First-principles data

3C-SiC [F-43m], interstitial N, in its lowest form at each charge / DD-r²SCAN (remark: the spin is unsure; not checked against measurements) / E(2+/1+) - E_VBM: 0.50 eV / d(E_T − E_V)/dp, +2/+1 level: 2 meV/GPa / pressure coefficient of E_C − ε(+2/+1): -4 meV/GPa